Simulation summary

SnSiO4 (110) surface in I4_1/amd, tetragonal, slab thickness = 4.6 Å by revPBE+D3(BJ) (remark: doubtful: it includes the strain energy of another functional's geometry) → surface energy per unit area 1.37 J/m²
Pt2Ni3 (100) surface in C2/m, monoclinic, slab thickness = 7.5 Å by PBE → surface energy per unit area 2.05 J/m²
TiAl2 (001) surface in I4_1/amd, tetragonal, slab thickness = 17.9 Å by EAM (force field) → surface energy per unit area 1.09 J/m²
ruthenium diselenide (100) surface in Pnnm, orthorhombic, slab thickness = 12.3 Å by MACE-MPA-0 (machine-learned potential) → surface energy per unit area 1.37 J/m²
MgZnO2 (010) surface in C2/m, monoclinic, slab thickness = 6.0 Å by vdW-DF-cx (remark: doubtful: it includes the strain energy of another functional's geometry) → surface energy per unit area 2.28 J/m²
Ni2GeSi in P21, (100) surface, 4.6 Å film by PBE (remark: doubtful: it includes the strain energy of another functional's geometry) → surface energy per unit area 0.56 J/m²
Si4CGe3 (010) surface in Cm, monoclinic, slab thickness = 3.7 Å by PBEsol (remark: doubtful: it includes the strain energy of another functional's geometry) → surface energy per unit area 0.85 J/m²
PtPdSn8 (100) surface in C222, orthorhombic, slab thickness = 13.1 Å by LDA (remark: doubtful: it includes the strain energy of another functional's geometry) → surface energy per unit area 0.95 J/m²
ε-Ag3Sn (100) surface, slab thickness = 9.5 Å by PBEsol → surface energy per unit area 0.75 J/m²
Re2N (10-10) surface in P6_3/mmc, hexagonal, slab thickness = 4.9 Å by PBEsol → surface energy per unit area 2.06 J/m²
LaPdGa3 (100) surface in I-4m2, tetragonal, slab thickness = 8.5 Å by PET-OMat-S (machine-learned potential) → surface energy per unit area 0.90 J/m²
RuFe2Ni (110) surface in P4/mmm, tetragonal, slab thickness = 6.3 Å by PBE (remark: doubtful: it includes the strain energy of another functional's geometry) → surface energy per unit area 2.33 J/m²
CoAgSn2 (100) surface in Pmn2_1, orthorhombic, slab thickness = 7.8 Å by r2SCAN (remark: doubtful: it includes the strain energy of another functional's geometry) → surface energy per unit area 0.53 J/m²
Fe2PtPd (110) surface in Pmmm, orthorhombic, slab thickness = 4.3 Å by PBE (remark: doubtful: it includes the strain energy of another functional's geometry) → surface energy per unit area 1.62 J/m²
hexagonal zinc sulfide (10-10) surface, slab thickness = 13.0 Å by LDA → surface energy per unit area 0.60 J/m²
Nb2AsP (010) surface in Imm2, orthorhombic, slab thickness = 6.9 Å by rev-vdW-DF2 (remark: doubtful: it includes the strain energy of another functional's geometry) → surface energy per unit area 2.64 J/m²